DFT results

With r2SCAN+rVV10, we obtain for the (102) facet of tetragonal Zn3BeTe4 (space group I-42m) a surface formation energy of 0.47 J m-2. Calculations on the (100) surface of perovskite SrIrO3 (space group Pnma) with r2SCAN meta-GGA yield an adsorption energy E_ads of H at the r2SCAN level of -1.118 eV, an energy of adsorption of CO (r²SCAN meta-GGA) of -1.66 eV and an E_ads(H) − E_ads(CO) (r²SCAN) of 0.54 eV.